Computed values

## the reaction 5 Ti(N(CH3)2)4(g) + 3 Si2H6(g) → Ti5Si3(s) + 20 CH3NCH2(g) + 13 H2(g) + 3 SiH4(g)
r2SCAN+rVV10//rev-vdW-DF2 results
remark: this method missed its lab check, putting depositions too far uphill
ΔE_el for the reaction: 28.85 eV
reaction free energy at 200 °C with each gas at 1 bar: 7.14 eV
reaction free energy at 300 °C with each gas at 1 bar: 3.35 eV
reaction free energy at 400 °C with each gas at 1 bar: -0.46 eV

## WSi2, step along [3-31] on the (110) surface, C11b structure, unreconstructed, one layer high, from the vicinal (5 4 -3) surface with terraces 10.2 Å wide, mean over the Si atoms with 8 neighbours within 3.13 Å
DFT-PBEsol results
displacement u_⊥ from the bulk lattice site (normal to the vicinal plane, positive outwards): 0.02 Å
mean bond-length relaxation (d − d_bulk)/d_bulk: -0.1 %

## Hf1 S2 [P-3m1], 1T polytype, uniaxial tension along [2-1-10], all other stress components relaxed
r2SCAN+rVV10 results
d(Hf–S) of the most stretched bond at tensile strain ε = 12.5%: 2.632 Å

## gaseous GeMe3(NiPr2), name: (diisopropylamino)trimethylgermane
binary-encounter-Bethe (BEB) theory on G0W0 levels//ωB97X-D3(BJ) results
remark: not checked against measurements
total ionisation cross section σ_ion for 8 eV electrons: 0.0542 Å²
total ionisation cross section σ_ion for 10 eV electrons: 0.444 Å²
total ionisation cross section σ_ion for 12 eV electrons: 1.36 Å²
total ionisation cross section σ_ion for 15 eV electrons: 4.71 Å²
total ionisation cross section σ_ion for 20 eV electrons: 12.6 Å²
total ionisation cross section σ_ion for 30 eV electrons: 23.8 Å²

## zircon-type ZrSiO4, aluminum substitutional on silicon (AlSi)
DFT-HSE06 results
remark: the carriers may be the host's own; a charge may not be stable; the host's gap may be too narrow; not checked against measurements
transition level ε(1+/0) measured from the VBM: 0.22 eV
transition level ε(1+/0) measured down from the CBM: 6.24 eV

## amorphous SiBCN with 8 at.% H (Si28B24N54C8H10 model), reaction B-C + HBr → B-Br + H-C of one molecule with one B-C bond, single typical site: bond length 1.65 Å, B under attack with 2 N and 1 C neighbors, departing C with 3 B and 1 Si neighbors at 103°, 113° and 117° to the bond
PBE0-D3(BJ) on r2SCAN+rVV10 geometries results
remark: the same calculation in r2SCAN+rVV10 missed its lab check on reaction energies; the glass is a bond-switching model; this glass's gap and easiest reactions may be those of defects; the molecule splits at another bond first
energy of reaction from the separated gas molecule and glass, negative when energetically favored: -0.94 eV

## CaMgSi2O6 in non-crystalline form, one H2 molecule, lowest-energy interstitial site of one cell, centre 2.4 Å from the nearest pristine host atom, shortest contact with the host H···O 2.18 Å
rev-vdW-DF2 on r2SCAN+rVV10 geometries results
remark: not checked against measurements; a learned potential made the glass
incorporation energy relative to the isolated gas species (negative if bound): 0.08 eV

## clean m-HfO2(001), surface Hf atom (bonded to 5 O, and to N of the adsorbate; 0.9 Å below the adsorbate-free surface's top heavy atom) beside intact adsorbed N2, at a coverage of 0.95/nm²
r2SCAN+rVV10 results
remark: the surface is metastable, as it has a lower form
minimum bond distance r_min(Hf–O): 1.96 Å
longest Hf-O bond distance: 2.27 Å
interatomic distance of the Hf-N bond (substrate to adsorbate): 2.53 Å